First-principles data

compound	symmetry	system	method	remark	result
Si2N2O	Cmc21	F on O's site, net spin 0 μB at charge +1 and 1 μB at charge 0	HSE06 + one-dimensional multiphonon theory	one charge is never the lowest (negative U); one vibration describes it poorly; from an extrapolated curve; other routes probably dominate; such values missed their lab check badly, and real capture can be far faster	direct multiphonon capture cross-section at 300 K (electron capture at charge +1) 1.8e-15 cm²; direct multiphonon capture cross-section at 150 K (electron capture at charge +1) 1.2e-16 cm²; direct multiphonon capture cross-section at 450 K (electron capture at charge +1) 6.9e-15 cm²; direct multiphonon capture coefficient at 300 K (electron capture at charge +1) 3.1e-08 cm³/s; activation energy of the capture cross-section near 300 K (electron capture at charge +1) 0.10 eV
silicon-doped Hf0.25Zr0.75O2 in the polar Pca2_1 phase, Si on 6.25% of cation sites	-	zero external stress, one Zr23Hf7Si2O64 SQS supercell, one domain, index 1 for the long axis and 3 for the polar axis, pointing along P relative to fluorite	LDA	not checked against measurements; a more distorted form of the stress-free polar phase is lower	piezoelectric constant d33,f of a clamped film (along c) -5.39 pm/V
(2×2)-O_hcp/Ru(0001) at θ_O = 0.25	-	N atom (bonded to 2 C and Hf; one of 2 alike) of intact adsorbed Hf(NEtMe)4, adsorbed at a surface density of 0.57 × 10¹⁴ per cm²	RPBE ΔSCF on r²SCAN+rVV10 geometries	not checked against measurements	core-level N 1s binding-energy shift (relative to N bonded to 2 C and Hf in gaseous Hf(NEtMe)4, after adding the adsorbate-free surface's work function) 0.21 eV
amorphous 4:1:1 indium-gallium-zinc oxide	-	O atom (bonded to 2 In, 1 Ga and 1 Zn; 3.07 Å from the defect) at an O vacancy (charge +2; the missing O was bonded to 3 In; nearest metals In at 2.3 Å, In at 2.4 Å, In at 2.8 Å, In at 3.6 Å and In at 3.6 Å)	r²SCAN	such values missed their lab check; a learned potential made the glass; includes a lasting rearrangement of the glass	quadrupole coupling C_Q of ¹⁷O -3.61 MHz; field-gradient asymmetry η 0.71
gaseous SeHEt	-	name: ethylhydridoselenium	binary-encounter-Bethe (BEB) theory on G0W0 levels//ωB97X-D3(BJ)	not checked against measurements	electron-impact ionization rate coefficient (Maxwellian electrons, kT = 2 eV) 4.6e-16 m³/s; electron-impact ionization rate coefficient (Maxwellian electrons, kT = 3 eV) 3.2e-15 m³/s; electron-impact ionization rate coefficient (Maxwellian electrons, kT = 5 eV) 1.8e-14 m³/s; electron-impact ionization rate coefficient (Maxwellian electrons, kT = 10 eV) 8.5e-14 m³/s
cubic diamond (C)	-	Au_C center, charge +1, spin 1, about C3v symmetry, nucleus: C with 4 C at 1.52 to 1.55 Å, 3.94 Å from the atom with the most spin, mean of 6 alike	r²SCAN on HSE06 geometries	-	net spin on the atom (in its Voronoi cell) 0.035 electrons
HfZrO4	Pc	(La_Zr + Ta_Hf) complex, polar orthorhombic phase, Hf and Zr in alternate (001) planes, charge 0, atom: O with 1 Ta at 1.93 Å, 1 Hf at 2.24 Å and 1 Zr at 2.28 Å, 1.9 Å from the defect	r²SCAN ΔSCF	such values missed their lab check	core-level O 1s binding-energy shift (relative to the same site in the perfect crystal) 0.42 eV; core-level O 1s binding-energy shift (relative to the mean over O's sites in the perfect crystal) 0.20 eV; initial-state part of the O 1s shift (relative to the same site in the perfect crystal) 0.57 eV; final-state (screening) part of the O 1s shift (relative to the same site in the perfect crystal) -0.15 eV
MgAl2O4 spinel	Fd-3m	interstitial Au	r²SCAN with HSE06 band edges	a lower state may be missing	zero phonon line (hole capture at charge -1) 5.03 eV; relaxation energy (hole capture at charge -1) 1.35 eV; mean phonon energy (hole capture at charge -1) 70 meV; classical barrier to nonradiative capture (hole capture at charge -1) 2.51 eV; emission width at 300 K (hole capture at charge -1) 0.77 eV